Simulation summary

Q: What does r²SCAN+rVV10 give for Pnma YF3(010) on F-43m ZrCoBi(110)?
A: The work of separation per unit area is 0.688 J m-2, the minimum interfacial distance is 2.25 Å and the interface dipole Δ is -0.396 eV.

Q: What does r²SCAN+rVV10 give for R-3 MgTiO3(0001) on P312 SrGeTeO6(0001)?
A: The work of separation per unit area is 1.34 J m-2, the minimum interfacial distance is 2.36 Å and the interface dipole Δ is 3.14 eV.

Task: estimate the r²SCAN+rVV10 result for the P21/c NdSe2(10-2)/Pnma BaCu2Se2(001) interface.
Answer: work of separation per unit area 1.55 J m-2, minimum interfacial distance 2.33 Å and interface dipole Δ -0.249 eV

Task: estimate the r²SCAN+rVV10 result for Sb(0001)/Al2O3(100) (β-gallia structure) (remark: this method failed a lab check: a work of adhesion's change between two substrates).
Answer: interface separation energy 0.260 J m-2, metal–substrate work of adhesion Wa (not exceeding 2σ_metal) 0.261 J m-2 and wetting angle 97.6 degrees

Q: What does r²SCAN+rVV10 give for the F-43m GaSb(100)/F-43m YNiSb(100) interface, lattice match 3?
A: The work of separation per unit area is 1.91 J m-2, the minimum interfacial distance is 2.58 Å and the interface dipole Δ is 0.850 eV.

Task: estimate the r²SCAN+rVV10 result for Fm-3m Au(111) on Pnma YF3(010) (remark: this method failed a lab check: work of separation).
Answer: work of separation per unit area 0.382 J m-2

Q: What does r²SCAN+rVV10 give for the Fm-3m Cu(110)/I-42d CdSnP2(101) interface, lattice match 3 (remark: this method failed a lab check: work of separation)?
A: The work of separation per unit area is 2.01 J m-2.

Q: What does r²SCAN+rVV10 give for the P63/m PrBr3(10-11)/Pm-3m BaSnO3(100) interface?
A: The work of separation per unit area is 0.501 J m-2, the minimum interfacial distance is 2.17 Å and the interface dipole Δ is 1.16 eV.

Q: What does r²SCAN+rVV10 give for Fd-3m Ag2MoO4(110) on F-43m BP(110)?
A: The work of separation per unit area is 1.61 J m-2, the minimum interfacial distance is 1.43 Å and the interface dipole Δ is 0.146 eV.

Q: What does r²SCAN+rVV10 give for the Pm-3m CsCl(110)/R-3m Cs2O(0001) interface?
A: The work of separation per unit area is 0.184 J m-2, the minimum interfacial distance is 3.65 Å and the interface dipole Δ is -0.170 eV.

Q: What does r²SCAN+rVV10 give for P-4m2 Ga2AsP(112) [zincblende (110)] on Cmc21 Cs2S3(010), fit 2?
A: The work of separation per unit area is 0.228 J m-2, the minimum interfacial distance is 3.62 Å and the interface dipole Δ is 1.46 eV.

Task: estimate the r²SCAN+rVV10 result for I4/mmm Sr4As2O(001) on P42/mnm SnO2(100).
Answer: work of separation per unit area 1.23 J m-2, minimum interfacial distance 2.27 Å and interface dipole Δ -2.85 eV

Q: What does r²SCAN+rVV10 give for the P4mm BaTiO3(110)/Imma Ca3GeO(121) interface?
A: The work of separation per unit area is 1.15 J m-2, the minimum interfacial distance is 2.26 Å and the interface dipole Δ is 1.60 eV.

Q: What does r²SCAN+rVV10 give for Fm-3m LaBi(100) on Fddd TiSi2(111), fit 2?
A: The work of separation per unit area is 1.14 J m-2, the minimum interfacial distance is 2.75 Å and the Φ(LaBi) − Φ(TiSi2) is -0.791 eV.

Q: What does r²SCAN+rVV10 give for F-43m SiGe(110) on Fm-3m CeO2(110)?
A: The work of separation per unit area is 2.21 J m-2, the minimum interfacial distance is 1.66 Å and the interface dipole Δ is 1.74 eV.

Task: estimate the r²SCAN+rVV10 result for the Fm-3m Co(111)/Fm-3m Mg2Ge(111) interface (remark: this method failed a lab check: work of separation).
Answer: work of separation per unit area 1.91 J m-2